First-principles data

| crystal | space group | case | theory | theoretical band gap Eg [eV] | expt. |
|---|---|---|---|---|---|
| cubic Fe3N4 | Fd-3m, No. 227 | - | DFT (PBEsol) | 0.00 | - |
| cubic SiGeC4N8 | P-43m, No. 215 | - | HSE06 hybrid DFT | 5.59 | - |
| zinc blende indium phosphide | - | +2.4% [110]/[001] shear strain | HSE06@PBE | 0.99 | unstrained InP (sphalerite, F-43m): band gap = 1.35 eV (at Γ) |
| orthorhombic Sb2Fe2P3Cl3 | Pmm2, No. 25 | - | DFT (PBE) | 0.00 | - |
| orthorhombic VSi | Cmmm, No. 65 | fixed TiSi cell | DFT (PBEsol) | 0.00 | - |
| Sn2CN4 | Aea2 | - | GLLB-SC | 3.41 | - |
| tetragonal tantalum dioxyfluoride | P4/mmm, No. 123 | - | HSE06@PBE | 3.41 | TaO2F (Pm-3m): optical gap = 4.1 eV (powder, diffuse reflectance) |
| tetragonal CaNa4Te2Cl2 | I4/mmm, No. 139 | - | HSE06@PBE | 1.80 | - |
| tetragonal YAgCs2F6 | I4/mmm, No. 139 | - | HSE06 hybrid DFT | 5.27 | - |
| cubic aluminum nitride | Fm-3m, No. 225 | external pressure of 3 GPa | r2SCAN meta-GGA | 5.63 | AlN (hexagonal) at ambient pressure: band gap = 6.2 eV (300 K, direct) |
| trigonal Mo2W2SeTe7 | P3m1, No. 156 | +2% biaxial strain parallel to (0001) | DFT (PBE) | 0.27 | - |
| orthorhombic Ge3C | Pmn2_1, No. 31 | - | DFT (PBE) | 0.00 | - |
| tetragonal SrHfO3 | I4/mcm | - | DFT-LDA | 4.01 | SrHfO3 (cubic perovskite, Pm-3m): band gap = 6.1 eV |
| orthorhombic GaInPAs | Pmm2, No. 25 | +0.75% biaxial strain parallel to (001) | HSE06 hybrid DFT | 0.86 | - |
| monoclinic RuSTe | Cm, No. 8 | biaxially strained by +2% in the (001) plane, cell otherwise fixed | DFT (PBEsol) | 0.00 | - |
| orthorhombic Hf2N2O | Cmc2_1, No. 36 | fixed Ti2N2O cell | revTPSS | 0.82 | - |